Simulation summary

Within r2SCAN-L, a Ni2AuInSb(11-20) slab in P3m1 (8.5 Å slab) is found to have a work function of 4.51 eV.